{"compound": "In (indium)", "space_group": "R-3m", "expt.": "In (distorted fcc, I4/mmm): density 7.3 g/cm³", "method": "DFT (r2SCAN)", "density ρ [g/cm3]": 5.829, "⟨d_NN⟩ [Å]": 2.900, "lattice parameter a [Å]": 8.010, "c-axis length [Å]": 21.19, "first-shell ⟨d⟩ at the In site [Å]": 3.020}
{"compound": "Fe2 O6 Sn1 Sr1", "space_group": "P4/mmm", "method": "DFT (PBE)", "density ρ [g/cm3]": 6.040, "⟨d_NN⟩ [Å]": 2.080, "lattice parameter a [Å]": 3.844, "c-axis length [Å]": 7.702, "average distance from the Sr site to its 12 nearest neighbors [Å]": 2.734}